Calculated properties

According to DFT (PBEsol), a nanosheet of Pt$_{2}$Hf$_{2}$S$_{3}$Se$_{5}$ (remark: doubtful) has an electron affinity χ of 4.88 eV.